Crystal  Space group  System  Theory  Remark  Result
TiRh₅Ga₄  No. 123  (110) surface plane, 8.3 Å thick layer  DFT (PBEsol)  -  surface energy 1.70 J/m2
Pt₂Zn₄AlSi  No. 187  -  r²SCAN+SOC  doubtful: it includes the strain energy of another functional's geometry  formation energy -0.47 eV/atom
Ta₄AlSi  No. 124  molybdenum replacing tantalum, 1 out of 16  DFT (PBEsol)  -  density of states within about 0.4 eV of the Fermi level 0.616 states/eV per atom
ZrMnGe  No. 139  (100) surface plane, 11.3 Å thick layer  DFT (r2SCAN)  -  magnetic moment 1.19 μB/atom